Computed values

formula & system & functional & Pt-H distance (center to ligand) [Å] & shortest Pt-C distance (center to ligand) [Å] & longest Pt-C distance (center to ligand) [Å] & C-Pt-H angle [degrees] & C-Pt-cod angle [degrees] & H-Pt-cod angle [degrees] \\
\hline
gaseous PtHMe(cod) & name: (1,5-cyclooctadiene)hydrido(methyl)platinum & ωB97X-D3(BJ) & 1.589 & 2.057 & 2.261 & 85 & 138 & 138 \\